| crystal | case | method | remark | result |
|---|---|---|---|---|
| the reaction Rh(MeCp)(chd)* → Rh(cyclo[C(CH2)CHCHCHCH])(chd)* + H* on Rh(111) precovered with 5.7 NH per nm² | 1.57 nm² cell, chd: 1,3-cyclohexadiene | optB88-vdW//rev-vdW-DF2 | the same calculation in rev-vdW-DF2 missed its lab check on clean surfaces' barriers; the barrier may be far too high, as the path may not begin at the reactant's lowest pose | E_a from the adsorbed reactant 1.30 eV |
| CH3NC(CH3)NCH2* → CH3NC(CH3)NCH* + H* on the Al-terminated NiAl(100) surface | - | rev-vdW-DF2 | this method missed its lab check | E_a from the adsorbed reactant 1.04 eV; transition-state energy referenced to the vapour-phase reactant -3.21 eV |
| dissociation of adsorbed CH3CH(CH3)OH into adsorbed CH3C(CH3)OH and H on Br-precovered Mo(110) (5.3 Br atoms per nm²) | surface cell area 1.12 nm² | optB88-vdW//rev-vdW-DF2 | the same calculation in rev-vdW-DF2 missed its lab check on clean surfaces' barriers; the layer rearranges into a higher form than its reference, and a lower one may exist | E_a from the adsorbed reactant 1.45 eV; transition-state energy referenced to the vapour-phase reactant 0.56 eV; E_TS(covered) − E_TS(clean), both relative to the gas phase 0.68 eV |
| reaction Ru(tmm)(CO)3* → Ru(CH2C(CH)CH2)(CO)3* + H* on Al/Ru-terminated RuAl(110) | tmm: trimethylenemethane | RPBE//rev-vdW-DF2 | a pose with a barely broken bond is lower | E_a from the adsorbed reactant 0.43 eV |
| CH3OH* dissociation into CH3* and OH* on Ru(0001) with 2.9 preadsorbed PF3 per nm² | surface cell area 1.02 nm² | rev-vdW-DF2 | this method missed its lab check on clean surfaces' barriers; the program warned about an electronic state | E_a from the adsorbed reactant 1.69 eV; E_a,rev (from separately adsorbed products) 2.50 eV; transition-state energy referenced to the vapour-phase reactant 0.76 eV; E_TS(covered) − E_TS(clean), both relative to the gas phase -0.16 eV |
| reaction Al(N(CH3)2)3* → Al(N(CH3)2)2* + N(CH3)2* on Al/Cu-terminated η2-CuAl(001) (axes b < c < a) | - | r²SCAN+rVV10//rev-vdW-DF2 | the same calculation in rev-vdW-DF2 missed its lab check | E_a from the adsorbed reactant 1.09 eV; transition-state energy referenced to the vapour-phase reactant -2.20 eV |
| CH2CH(ads) → CH2(ads) + CH(ads) on Ni2Al3(10-11) with Al termination | - | r²SCAN+rVV10//rev-vdW-DF2 | the same calculation in rev-vdW-DF2 missed its lab check | E_a from the adsorbed reactant 1.07 eV |
| the reaction CH3CH(CH3)OH* → CH3C(CH3)OH* + H* on Ir(111) precovered with 2.5 Me-amd per nm² | 1.61 nm² cell, Me-amd: N,N'-dimethylacetamidinate | optB88-vdW//rev-vdW-DF2 | the same calculation in rev-vdW-DF2 missed its lab check on clean surfaces' barriers | E_a from the adsorbed reactant 1.10 eV |
| reaction SiH3N(CH3)2* → SiH2N(CH3)2* + H* on Ni-terminated δ-Ni2Si(100) (axes b < a < c) precovered with 3.8 N(CH3)2 per nm² | surface cell area 1.05 nm² | rev-vdW-DF2 | this method missed its lab check on clean surfaces' barriers; the surface itself rearranges; the layer rearranges into a higher form than its reference, and a lower one may exist | E_a from the adsorbed reactant 0.14 eV; transition-state energy referenced to the vapour-phase reactant -1.20 eV; E_TS(covered) − E_TS(clean), both relative to the gas phase 0.90 eV |
| the reaction Al(CH3)3* → Al(CH3)2* + CH3* on Al/Rh-terminated RhAl(110) precovered with 7.9 CH3 per nm² | 1.01 nm² cell | rev-vdW-DF2 | this method missed its lab check on clean surfaces' barriers; an adsorbed state may be short-lived; the barrier may be too high, as the path starts above the reactants' lowest state | E_a from the adsorbed reactant 1.55 eV |
| the reaction Hf(N(CH3)2)4(NH2)* → Hf(N(CH3)2)4* + NH2* on Hf/N-terminated HfN(100) | - | optB88-vdW//rev-vdW-DF2 | the same calculation in rev-vdW-DF2 missed its lab check | E_a from the adsorbed reactant 1.02 eV |
| reaction TiCpCl3* → TiCpCl2* + Cl* on Si-terminated C54-TiSi2(111) precovered with 3.3 (Cp) per nm² | surface cell area 1.82 nm² | optB88-vdW//rev-vdW-DF2 | the same calculation in rev-vdW-DF2 missed its lab check on clean surfaces' barriers; only an estimate, as no saddle converged | E_a from the adsorbed reactant 1.12 eV; transition-state energy referenced to the vapour-phase reactant 0.27 eV |
| conversion of adsorbed Cp to adsorbed CHCHCHCHCH on Pt(111) | - | optB88-vdW//rev-vdW-DF2 | the same calculation in rev-vdW-DF2 missed its lab check | E_a from the adsorbed reactant 1.52 eV |
| the reaction Sc(acac)3* → Sc(CH3C(O)CHC(CH2)O)(acac)2* + H* on Al/Sc-terminated Al3Sc(111) precovered with 3.4 C2H5 per nm² | 2.03 nm² cell, acac: acetylacetonate | optB88-vdW//rev-vdW-DF2 | the same calculation in rev-vdW-DF2 missed its lab check on clean surfaces' barriers; the layer rearranges into a higher form than its reference, and a lower one may exist | E_a from the adsorbed reactant 1.09 eV |
| dissociation of adsorbed CCHCHCHC into adsorbed CHCHC and CHC on the Al-terminated (110) surface of D0₂₃ ZrAl3 | - | r²SCAN+rVV10//rev-vdW-DF2 | the same calculation in rev-vdW-DF2 missed its lab check | E_a from the adsorbed reactant 1.34 eV |
| elementary step CH3C(CH3)NCCH3* → CH3C(CH2)NCCH3* + H* on the Al/Cu-terminated θ-CuAl2(101) surface | - | rev-vdW-DF2 | this method missed its lab check | E_a from the adsorbed reactant 0.89 eV |